Simulation summary

Calculations on an ordered monolayer of the alkene C20H40 (Ge-H* + R-CH=CH2 → Ge-CH2CH2R*, R = octadecyl) on Ge(111) with every atop Ge site capped by one H atom (3.61 × 10¹⁴ molecules/cm², 1 per cell) with rev-vdW-DF2 (remark: this kind of calculation missed its lab check; such changes were mostly too negative) yield a surface-dipole contribution to the work function change on coating (vacuum-level step, no band bending) of -0.70 eV.